AgLuCs$_2$F$_6$ in Fm$\bar{3}$m, (110) surface, 9.7 Å thin film | WC (remark: doubtful: it includes the strain energy of another functional's geometry) | surface energy: 0.32 J/m2